Relaxed structures from a DFT study of C substituting for Si at the coincidence interface of tetragonal MoSi2(110) with O-terminated α-quartz SiO2(0001)

They can include metastable forms and reference structures, such as a clean host or a free molecule. Learned potentials proposed many of the starting structures, and made any amorphous part.

A periodic cell (CMo47O84Si128), relaxed in r2SCAN with the first 48 atoms held:
260
Lattice="13.5521 0 0 6.7438 11.755 0 -0.2335 0.089 22.9267" pbc="T T T"
Si 16.516 5.208 0.252
Si 14.206 8.975 0.281
Si 16.353 10.419 0.336
Si 7.395 2.476 0.444
Si 11.933 5.32 0.374
Si 7.378 5.059 0.493
Si 9.69 6.48 0.521
Si 7.354 10.395 0.459
Si 11.919 10.469 0.474
Mo 9.691 11.632 0.635
Si 2.939 2.711 0.666
Mo 9.672 3.852 0.741
Mo 14.16 3.919 0.703
Mo 7.372 7.801 0.739
Mo 16.52 7.82 0.676
Mo 18.681 11.581 0.721
Si 5.207 1.284 0.845
Mo 5.17 3.839 0.82
Si 14.221 6.475 0.783
Mo 11.906 7.844 0.814
Mo 14.148 11.671 0.774
Si 9.551 1.259 0.918
Si 5.196 6.381 0.853
Si 9.777 9.135 0.862
Si 18.684 9.075 0.961
Si 13.561 1.619 1.105
Si 11.735 5.017 20.385
Si 16.52 6.663 20.63
Si 7.005 3.799 20.745
Si 12.997 10.16 20.708
Si 10.858 0.272 20.845
Si 2.146 1.629 20.866
O 11.549 3.495 20.899
Si 7.978 8.313 20.953
O 2.802 5.294 21.49
O 13.618 8.91 21.526
O 2.365 0.235 21.636
O 16.378 7.924 21.607
O 7.434 2.557 21.688
O 6.739 5.064 21.739
O 11.591 6.006 21.662
O 17.234 10.795 21.851
O 12.468 11.173 21.883
O 11.331 1.356 22
O 8.478 7.139 22.009
O 7.2 9.367 21.969
O 1.94 2.75 22.056
Si 11.523 3.014 22.494
Si 4.027 0.565 2.943
Mo 1.797 1.888 2.882
Si 8.572 3.204 2.913
Si 13.044 3.306 2.93
Si 6.302 4.483 2.929
Si 10.803 4.499 2.86
Si 15.31 4.532 2.892
Mo 8.553 5.828 2.935
Si 10.816 7.132 2.938
Si 15.353 7.151 2.921
Si 8.511 8.414 2.935
Si 13.058 8.456 2.914
Si 8.547 11.039 2.891
Si 13.068 11.022 2.904
Si 17.546 11.036 2.891
Si 8.53 0.554 3.008
Mo 6.288 1.892 3.01
Mo 10.83 1.871 2.987
Si 4.047 3.231 2.965
Mo 4.036 5.833 3.006
Mo 13.07 5.841 2.955
Si 6.309 7.119 2.976
Si 17.535 8.425 3.019
Mo 6.294 9.731 3.013
Mo 10.783 9.747 3.016
Mo 15.322 9.732 3.003
Si 13.066 0.477 3.07
Si 5.181 1.247 5.189
Si 0.667 1.26 5.212
Si 9.698 1.251 5.203
Si 2.891 2.553 5.191
Si 7.432 2.551 5.238
Si 11.934 2.559 5.238
Mo 14.199 3.85 5.188
Mo 5.162 3.863 5.221
Mo 9.688 3.854 5.209
Si 7.439 5.165 5.194
Si 11.937 5.172 5.201
Si 16.45 5.175 5.223
Si 5.149 6.468 5.21
Si 9.657 6.451 5.175
Si 14.177 6.47 5.179
Mo 7.416 7.773 5.229
Mo 11.929 7.77 5.208
Mo 16.448 7.772 5.234
Si 5.161 9.09 5.241
Si 9.671 9.085 5.201
Si 14.196 9.093 5.192
Si 7.403 10.372 5.246
Si 11.922 10.383 5.221
Si 16.429 10.379 5.22
Mo 9.641 11.716 5.2
Mo 14.177 11.699 5.238
Mo 18.695 11.696 5.243
Si 4.027 0.581 7.425
Si 10.802 7.116 7.437
Si 15.32 7.146 7.439
Mo 10.776 9.725 7.442
Si 8.55 0.602 7.53
Si 13.066 0.613 7.466
Mo 1.769 1.917 7.457
Mo 6.276 1.902 7.456
Mo 10.807 1.929 7.483
Si 4.046 3.226 7.462
Si 8.558 3.185 7.545
Si 13.074 3.22 7.511
Si 6.296 4.505 7.481
Si 10.813 4.498 7.509
Si 15.331 4.514 7.514
Mo 4.024 5.837 7.459
Mo 8.552 5.792 7.468
Mo 13.08 5.81 7.471
Si 6.291 7.127 7.497
Si 8.54 8.41 7.487
Si 13.051 8.435 7.477
Si 17.608 8.475 7.541
Mo 6.272 9.725 7.495
Mo 15.303 9.728 7.46
Si 8.512 11.029 7.486
Si 13.031 11.035 7.488
Si 17.557 11.049 7.522
Si 5.112 1.272 9.644
C 11.045 1.958 9.616
Si 2.937 2.461 9.645
Mo 5.152 3.873 9.615
Mo 9.578 11.679 9.641
Mo 18.696 11.74 9.62
Si 0.612 1.269 9.709
Mo 9.759 3.82 9.748
Si 7.47 5.073 9.72
Si 9.726 6.412 9.665
Si 5.139 6.504 9.726
Si 14.204 6.493 9.68
Mo 7.46 7.722 9.719
Mo 11.951 7.745 9.653
Mo 16.441 7.861 9.684
Si 9.731 9.045 9.729
Si 11.843 10.38 9.75
Mo 14.035 11.673 9.686
Si 7.367 2.517 9.78
Mo 14.337 3.863 9.815
Si 12.025 5.142 9.774
Si 2.982 5.289 9.755
Si 14.19 9.137 9.76
Si 7.348 10.359 9.776
Si 16.353 10.579 9.762
Mo 18.658 9.195 10.194
Mo 12.171 2.743 10.95
Si 6.771 0.577 11.916
O 10.087 3.701 11.921
Si 15.653 3.975 11.876
Si 7.632 6.729 11.912
Si 16.658 8.758 11.909
Si 8.966 11.339 11.914
Si 12.318 7.581 11.974
O 3.542 3.257 12.335
O 5.45 1.334 12.541
O 18.265 8.818 12.511
O 12.593 1.958 12.7
O 8.756 5.872 12.719
O 13.629 6.975 12.733
O 9.67 10.165 12.772
O 7.666 11.758 12.8
O 6.33 6.69 12.93
O 15.786 9.657 12.93
O 15.348 4.948 13.144
O 7.708 0.268 13.212
Si 9.444 4.456 13.201
O 11.377 8.097 13.193
Si 4.534 2.417 13.339
Si 13.452 0.976 13.625
Si 5.548 7.927 13.627
Si 14.369 6.045 13.834
Si 10.484 9.283 13.833
Si 15.258 10.814 13.935
O 8.253 3.627 13.994
O 5.568 3.413 14.078
O 3.552 1.609 14.342
O 10.617 4.842 14.265
O 6.684 8.853 14.315
O 12.437 0.073 14.513
O 0.886 1.821 14.611
O 4.435 7.363 14.641
O 11.51 10.295 14.562
O 13.233 5.28 14.672
O 15.327 6.986 14.737
O 16.529 11.438 14.677
O 9.375 8.571 14.754
O 14.195 10.109 14.923
Si 6.936 3.57 14.956
Si 2.31 1.839 15.372
Si 11.772 5.125 15.355
Si 7.899 8.734 15.394
Si 17.893 11.75 15.479
Si 16.698 7.116 15.594
Si 12.741 10.261 15.616
O 6.769 4.951 15.784
O 7.011 2.316 15.993
O 2.481 3.297 16.017
O 11.444 6.504 16.149
O 10.914 1.403 16.23
O 7.646 7.419 16.263
O 7.909 10.074 16.272
O 11.893 3.877 16.374
O 3.394 5.751 16.41
O 12.686 11.651 16.421
O 2.388 0.669 16.483
O 12.523 8.962 16.524
O 18.139 10.54 16.528
O 16.552 8.392 16.572
Si 7.283 5.994 16.904
Si 6.567 1.218 17.105
Si 2.726 4.452 17.109
Si 11.323 2.617 17.206
Si 11.976 7.608 17.207
Si 8.516 11.164 17.288
O 8.631 5.383 17.547
Si 17.343 9.489 17.47
O 14.842 4.867 17.723
O 7.914 0.769 17.901
O 9.999 3.122 17.994
O 6.104 6.289 17.973
O 13.248 7.012 17.992
O 5.399 1.802 18.068
O 12.475 2.069 18.207
O 3.752 3.899 18.216
O 10.73 8.052 18.15
O 9.698 10.515 18.186
O 7.263 11.654 18.171
O 16.235 10.331 18.31
O 4.899 8.708 18.363
Si 9.352 4.456 18.65
Si 14.177 5.934 18.747
Si 5.559 7.381 19.046
Si 15.33 11.511 18.969
Si 13.246 0.943 19.075
Si 4.539 2.767 19.054
Si 10.354 9.328 19.077
O 10.56 5.316 19.308
O 15.382 6.71 19.473
O 8.215 4.053 19.715
O 13.211 5.128 19.751
O 11.722 9.805 19.78
O 14.128 10.856 19.806
O 9.572 0.624 19.94
O 3.433 1.949 19.919
O 4.437 6.663 19.935
O 6.865 7.812 19.913
O 18.896 11.815 19.903
O 0.76 1.678 20.034
O 5.606 3.501 20.007
O 9.255 8.898 20.189

A periodic cell (CMo47O84Si128), relaxed in r2SCAN with the first 48 atoms held:
260
Lattice="13.5521 0 0 6.7438 11.755 0 -0.2335 0.089 22.9267" pbc="T T T"
Si 16.516 5.208 0.252
Si 14.206 8.975 0.281
Si 16.353 10.419 0.336
Si 7.395 2.476 0.444
Si 11.933 5.32 0.374
Si 7.378 5.059 0.493
Si 9.69 6.48 0.521
Si 7.354 10.395 0.459
Si 11.919 10.469 0.474
Mo 9.691 11.632 0.635
Si 2.939 2.711 0.666
Mo 9.672 3.852 0.741
Mo 14.16 3.919 0.703
Mo 7.372 7.801 0.739
Mo 16.52 7.82 0.676
Mo 18.681 11.581 0.721
Si 5.207 1.284 0.845
Mo 5.17 3.839 0.82
Si 14.221 6.475 0.783
Mo 11.906 7.844 0.814
Mo 14.148 11.671 0.774
Si 9.551 1.259 0.918
Si 5.196 6.381 0.853
Si 9.777 9.135 0.862
Si 18.684 9.075 0.961
Si 13.561 1.619 1.105
Si 11.735 5.017 20.385
Si 16.52 6.663 20.63
Si 7.005 3.799 20.745
Si 12.997 10.16 20.708
Si 10.858 0.272 20.845
Si 2.146 1.629 20.866
O 11.549 3.495 20.899
Si 7.978 8.313 20.953
O 2.802 5.294 21.49
O 13.618 8.91 21.526
O 2.365 0.235 21.636
O 16.378 7.924 21.607
O 7.434 2.557 21.688
O 6.739 5.064 21.739
O 11.591 6.006 21.662
O 17.234 10.795 21.851
O 12.468 11.173 21.883
O 11.331 1.356 22
O 8.478 7.139 22.009
O 7.2 9.367 21.969
O 1.94 2.75 22.056
Si 11.523 3.014 22.494
Si 4.022 0.56 2.948
Mo 1.792 1.882 2.893
Si 8.565 3.2 2.911
Si 13.043 3.302 2.93
Si 6.29 4.477 2.939
Si 10.798 4.497 2.861
Si 15.305 4.524 2.91
Mo 8.544 5.822 2.944
Si 10.814 7.127 2.941
Si 15.351 7.141 2.932
Si 8.506 8.406 2.937
Si 13.054 8.448 2.921
Si 8.543 11.033 2.894
Si 13.064 11.016 2.905
Si 17.541 11.027 2.89
Si 8.526 0.546 3.01
Mo 6.278 1.89 3.019
Mo 10.825 1.865 2.993
Si 4.04 3.227 2.974
Mo 4.03 5.825 3.027
Mo 13.069 5.835 2.966
Si 6.3 7.11 2.986
Si 17.528 8.414 3.031
Mo 6.286 9.72 3.024
Mo 10.778 9.741 3.023
Mo 15.32 9.72 3.017
Si 13.061 0.468 3.069
Si 0.652 1.244 5.216
Si 5.174 1.239 5.2
Si 9.699 1.245 5.21
Si 2.88 2.54 5.212
Si 7.416 2.542 5.234
Si 11.925 2.546 5.224
Mo 9.674 3.849 5.209
Mo 14.19 3.839 5.215
Si 7.424 5.154 5.202
Si 11.927 5.159 5.212
Si 5.126 6.449 5.248
Si 9.648 6.444 5.179
Si 14.167 6.46 5.2
Mo 7.404 7.757 5.244
Mo 11.922 7.763 5.219
Si 9.665 9.076 5.208
Si 14.191 9.081 5.207
Si 11.918 10.375 5.231
Si 16.418 10.36 5.223
Mo 9.636 11.701 5.21
Mo 14.167 11.687 5.241
Mo 18.685 11.676 5.244
Mo 5.142 3.858 5.256
Si 16.441 5.162 5.267
Mo 16.441 7.748 5.281
Si 5.15 9.07 5.256
Si 7.394 10.354 5.255
Si 4.014 0.566 7.433
Si 10.787 7.106 7.444
Si 8.549 0.592 7.473
Si 13.034 0.581 7.471
Mo 1.744 1.866 7.457
Mo 6.28 1.894 7.481
Mo 10.788 1.907 7.465
Si 4.005 3.199 7.53
Si 8.548 3.196 7.514
Si 13.03 3.181 7.547
Si 6.27 4.483 7.51
Si 10.783 4.471 7.518
Si 15.271 4.469 7.544
Mo 8.528 5.786 7.483
Mo 13.038 5.803 7.477
Si 6.281 7.103 7.494
Si 15.301 7.101 7.502
Si 8.534 8.399 7.495
Si 13.052 8.418 7.489
Mo 6.263 9.688 7.506
Mo 10.777 9.719 7.459
Mo 15.303 9.726 7.5
Si 8.5 11.009 7.494
Si 13.037 11.032 7.509
Si 17.561 11.024 7.511
Mo 3.993 5.79 7.587
Si 17.589 8.444 7.593
Si 5.084 1.254 9.638
Si 14.1 1.224 9.676
Si 9.767 1.27 9.725
Si 2.782 2.454 9.698
Mo 5.074 3.83 9.718
Si 7.462 5.086 9.731
Si 11.956 5.101 9.713
Si 9.704 6.434 9.687
Si 5.222 6.555 9.739
Mo 7.465 7.707 9.742
Mo 11.94 7.751 9.655
Si 9.729 9.041 9.741
Mo 9.575 11.668 9.653
Mo 14.111 11.715 9.699
Mo 18.671 11.657 9.651
Si 7.322 2.555 9.763
Mo 9.689 3.844 9.764
Mo 14.118 3.771 9.754
Si 14.182 6.363 9.752
Mo 16.483 7.725 9.754
Si 14.195 9.099 9.775
Si 7.361 10.316 9.779
Si 11.841 10.369 9.759
Si 16.378 10.456 9.771
C 3.675 5.607 10.127
Mo 18.644 9.17 10.293
Mo 11.944 2.548 10.751
Si 2.628 4.543 11.296
Si 6.776 0.602 11.91
O 10.097 3.694 11.913
Si 7.696 6.752 11.943
Si 16.654 8.781 11.941
Si 8.94 11.404 11.926
O 3.97 3.587 11.991
Si 12.321 7.638 11.976
O 5.46 1.386 12.499
O 18.275 8.78 12.539
O 12.523 2.047 12.558
O 0.874 0.123 12.74
O 15.504 5.123 12.726
O 8.838 5.9 12.725
O 13.635 7.065 12.74
O 15.831 9.742 12.94
O 9.616 10.281 12.867
O 6.4 6.692 12.963
O 7.711 0.332 13.213
Si 4.603 2.611 13.166
Si 9.532 4.482 13.206
O 11.391 8.229 13.164
Si 13.386 1.097 13.538
Si 14.509 6.034 13.643
Si 5.602 7.924 13.65
Si 10.478 9.361 13.858
Si 15.258 10.879 13.941
O 5.663 3.458 14.044
O 8.353 3.682 14.047
O 3.421 1.924 14.055
O 10.759 4.879 14.202
O 6.726 8.895 14.292
O 12.372 0.168 14.407
O 13.412 5.205 14.514
O 14.349 1.933 14.554
O 15.456 6.935 14.612
O 11.487 10.36 14.62
O 4.542 7.345 14.702
O 16.489 11.526 14.722
O 9.4 8.58 14.764
O 14.182 10.145 14.884
Si 7 3.623 14.96
Si 2.272 1.956 15.225
Si 11.956 5.143 15.259
Si 7.922 8.781 15.393
Si 17.894 11.814 15.457
Si 16.746 7.121 15.573
Si 12.756 10.316 15.625
O 6.804 5.008 15.775
O 7.051 2.382 16.014
O 2.452 3.354 15.99
O 11.656 6.545 16.043
O 10.971 1.462 16.225
O 7.929 10.138 16.239
O 2.434 0.709 16.271
O 12.004 3.92 16.322
O 7.638 7.487 16.283
O 12.725 11.715 16.409
O 3.397 5.788 16.45
O 16.556 8.433 16.503
O 18.158 10.58 16.482
O 12.593 9.024 16.55
Si 7.285 6.051 16.907
Si 6.588 1.278 17.112
Si 2.704 4.482 17.108
Si 11.375 2.697 17.175
Si 12.024 7.651 17.174
Si 8.564 11.265 17.198
Si 17.346 9.524 17.419
O 8.628 5.46 17.576
O 14.814 4.905 17.705
O 7.916 0.819 17.929
O 10.029 3.213 17.92
O 6.09 6.322 17.961
O 5.399 1.845 18.056
O 13.234 7.063 18.055
O 10.725 8.103 18.056
O 9.714 10.589 18.141
O 7.317 11.805 18.074
O 12.482 2.153 18.226
O 3.712 3.904 18.221
O 4.882 8.732 18.333
O 16.233 10.367 18.256
Si 9.348 4.494 18.643
Si 14.164 5.954 18.756
Si 5.544 7.412 19.036
Si 10.345 9.362 19.026
Si 15.327 11.522 18.962
Si 13.25 0.994 19.051
Si 4.527 2.788 19.054
O 10.552 5.341 19.327
O 15.379 6.712 19.482
O 8.213 4.039 19.696
O 13.209 5.123 19.748
O 11.709 9.803 19.777
O 14.128 10.844 19.791
O 12.149 0.092 19.868
O 3.432 1.949 19.916
O 4.428 6.682 19.921
O 6.842 7.827 19.924
O 9.566 0.618 19.95
O 5.596 3.516 20.012
O 0.753 1.687 20.053
O 9.229 8.901 20.125

A periodic cell (CMo47O84Si128), relaxed in r2SCAN with the first 48 atoms held:
260
Lattice="13.5521 0 0 6.7438 11.755 0 -0.2335 0.089 22.9267" pbc="T T T"
Si 16.516 5.208 0.252
Si 14.206 8.975 0.281
Si 16.353 10.419 0.336
Si 7.395 2.476 0.444
Si 11.933 5.32 0.374
Si 7.378 5.059 0.493
Si 9.69 6.48 0.521
Si 7.354 10.395 0.459
Si 11.919 10.469 0.474
Mo 9.691 11.632 0.635
Si 2.939 2.711 0.666
Mo 9.672 3.852 0.741
Mo 14.16 3.919 0.703
Mo 7.372 7.801 0.739
Mo 16.52 7.82 0.676
Mo 18.681 11.581 0.721
Si 5.207 1.284 0.845
Mo 5.17 3.839 0.82
Si 14.221 6.475 0.783
Mo 11.906 7.844 0.814
Mo 14.148 11.671 0.774
Si 9.551 1.259 0.918
Si 5.196 6.381 0.853
Si 9.777 9.135 0.862
Si 18.684 9.075 0.961
Si 13.561 1.619 1.105
Si 11.735 5.017 20.385
Si 16.52 6.663 20.63
Si 7.005 3.799 20.745
Si 12.997 10.16 20.708
Si 10.858 0.272 20.845
Si 2.146 1.629 20.866
O 11.549 3.495 20.899
Si 7.978 8.313 20.953
O 2.802 5.294 21.49
O 13.618 8.91 21.526
O 2.365 0.235 21.636
O 16.378 7.924 21.607
O 7.434 2.557 21.688
O 6.739 5.064 21.739
O 11.591 6.006 21.662
O 17.234 10.795 21.851
O 12.468 11.173 21.883
O 11.331 1.356 22
O 8.478 7.139 22.009
O 7.2 9.367 21.969
O 1.94 2.75 22.056
Si 11.523 3.014 22.494
Si 4.037 0.563 2.938
Mo 1.807 1.883 2.88
Si 8.584 3.206 2.91
Si 13.052 3.307 2.925
Si 6.311 4.484 2.925
Si 10.811 4.502 2.854
Si 15.316 4.529 2.894
Mo 8.561 5.832 2.94
Si 10.825 7.131 2.941
Si 15.36 7.147 2.92
Si 8.519 8.414 2.937
Si 13.067 8.454 2.914
Si 8.558 11.036 2.891
Si 13.079 11.02 2.904
Si 17.556 11.032 2.889
Si 8.542 0.552 3.008
Mo 6.3 1.894 3.007
Mo 10.843 1.869 2.987
Si 4.056 3.231 2.962
Mo 4.042 5.832 3.009
Mo 13.076 5.842 2.958
Si 6.317 7.119 2.977
Si 17.54 8.42 3.022
Mo 6.301 9.727 3.02
Mo 10.793 9.746 3.018
Mo 15.334 9.728 3.007
Si 13.078 0.471 3.068
Si 5.207 1.248 5.179
Si 0.684 1.258 5.211
Si 9.731 1.256 5.207
Si 2.91 2.55 5.179
Si 7.453 2.554 5.221
Si 11.951 2.557 5.217
Mo 14.21 3.846 5.18
Mo 5.181 3.863 5.217
Mo 9.703 3.858 5.209
Si 2.906 5.171 5.221
Si 7.454 5.169 5.192
Si 11.949 5.165 5.21
Si 5.156 6.462 5.208
Si 9.673 6.451 5.179
Si 14.186 6.465 5.18
Mo 7.425 7.777 5.241
Mo 11.944 7.767 5.215
Mo 16.454 7.769 5.249
Si 5.164 9.075 5.239
Si 9.693 9.084 5.207
Si 14.212 9.088 5.198
Si 11.945 10.384 5.225
Si 16.439 10.373 5.212
Mo 9.662 11.711 5.202
Mo 14.197 11.694 5.232
Mo 18.717 11.679 5.247
Si 7.43 10.372 5.251
Si 4.073 0.588 7.401
Mo 1.803 1.923 7.429
Mo 6.337 1.902 7.448
Mo 10.828 9.725 7.441
Si 8.591 0.604 7.475
Si 13.093 0.604 7.463
Mo 10.836 1.916 7.472
Si 4.072 3.216 7.451
Si 8.601 3.213 7.509
Si 13.076 3.18 7.536
Si 6.308 4.504 7.477
Si 10.823 4.482 7.538
Si 15.331 4.494 7.501
Mo 4.03 5.817 7.465
Mo 8.559 5.8 7.485
Mo 13.08 5.793 7.472
Si 6.301 7.117 7.485
Si 10.812 7.112 7.452
Si 15.319 7.123 7.455
Si 8.576 8.425 7.496
Si 13.069 8.423 7.482
Mo 6.308 9.71 7.525
Mo 15.33 9.746 7.496
Si 8.572 11.042 7.497
Si 13.076 11.047 7.512
Si 17.589 11.044 7.493
Si 17.588 8.435 7.559
Si 0.69 1.155 9.644
Si 5.134 1.254 9.618
Si 2.957 2.475 9.639
Mo 5.168 3.868 9.607
C 6.51 9.862 9.643
Mo 18.785 11.61 9.609
Mo 9.699 11.709 9.601
Si 9.853 1.256 9.739
Si 7.382 2.557 9.715
Si 7.456 5.149 9.732
Si 12.045 5.064 9.743
Si 2.957 5.21 9.738
Si 14.172 6.444 9.721
Si 5.13 6.486 9.72
Si 9.682 6.487 9.696
Mo 11.94 7.746 9.66
Mo 7.428 7.805 9.69
Mo 16.375 7.784 9.689
Mo 14.159 11.741 9.702
Mo 14.303 3.772 9.767
Mo 9.727 3.861 9.838
Si 9.697 9.116 9.751
Si 14.17 9.141 9.755
Si 11.881 10.361 9.76
Si 16.466 10.475 9.808
Mo 18.561 9.041 10.51
Mo 12.083 2.398 10.696
Si 8.858 11.231 11.781
Si 6.726 0.561 11.912
O 9.832 3.784 11.927
Si 15.539 3.91 11.878
Si 7.531 6.782 11.894
Si 12.24 7.59 11.991
Si 16.46 8.705 11.956
O 3.433 3.219 12.36
O 5.38 1.334 12.461
O 12.507 1.863 12.493
O 18.088 8.783 12.634
O 7.497 11.608 12.621
O 8.638 5.978 12.783
O 13.539 6.992 12.773
O 9.627 10.231 12.795
O 6.196 6.686 12.877
O 15.589 9.619 12.96
O 15.23 4.922 13.117
Si 9.304 4.54 13.236
O 11.273 8.109 13.188
O 7.55 0.226 13.273
Si 4.464 2.38 13.315
Si 13.384 0.9 13.465
Si 5.46 7.881 13.678
Si 14.292 6.032 13.837
Si 10.442 9.337 13.837
Si 15.166 10.808 13.974
O 5.501 3.373 14.053
O 8.161 3.684 14.06
O 10.536 4.879 14.248
O 3.536 1.556 14.348
O 6.627 8.817 14.309
O 12.376 0.093 14.447
O 0.875 1.771 14.371
O 11.535 10.308 14.527
O 16.49 11.468 14.577
O 13.163 5.279 14.694
O 15.288 6.961 14.717
O 4.415 7.285 14.733
O 9.337 8.688 14.808
Si 6.835 3.494 14.981
O 14.199 10.134 15.068
Si 2.217 1.713 15.285
Si 11.694 5.085 15.351
Si 7.836 8.645 15.398
Si 17.841 11.7 15.426
Si 16.638 7.013 15.618
Si 12.694 10.222 15.657
O 6.933 2.169 15.922
O 6.612 4.782 15.926
O 7.645 7.202 16.049
O 2.314 3.098 16.096
O 11.364 6.41 16.226
O 2.213 0.428 16.262
O 10.88 1.288 16.29
O 11.825 3.774 16.285
O 3.292 5.58 16.314
O 18.054 10.41 16.384
O 12.439 8.868 16.464
O 7.727 9.829 16.475
O 12.585 11.555 16.547
O 16.505 8.243 16.66
Si 7.238 5.906 16.895
Si 6.524 1.148 17.118
Si 2.641 4.323 17.095
Si 11.292 2.556 17.198
Si 11.933 7.545 17.227
Si 8.427 11.04 17.275
Si 17.305 9.426 17.44
O 8.602 5.334 17.544
O 14.796 4.811 17.741
O 7.901 0.739 17.883
O 9.985 3.088 17.995
O 6.103 6.34 17.957
O 13.24 6.987 17.986
O 5.403 1.789 18.091
O 12.472 2.068 18.198
O 3.719 3.842 18.187
O 10.72 8.025 18.193
O 9.678 10.49 18.154
O 7.251 11.656 18.176
O 16.228 10.317 18.266
O 4.896 8.732 18.36
Si 9.351 4.431 18.648
Si 14.174 5.916 18.751
Si 5.554 7.407 19.046
Si 15.332 11.489 18.951
Si 13.244 0.951 19.077
Si 4.538 2.761 19.059
Si 10.348 9.33 19.079
O 10.569 5.295 19.288
O 15.39 6.692 19.461
O 8.229 4.045 19.732
O 13.217 5.132 19.776
O 11.718 9.823 19.772
O 14.138 10.838 19.803
O 9.579 0.601 19.919
O 3.446 1.944 19.939
O 4.437 6.676 19.93
O 6.864 7.823 19.912
O 18.901 11.823 19.911
O 0.767 1.689 20.023
O 5.606 3.525 19.989
O 9.252 8.916 20.199
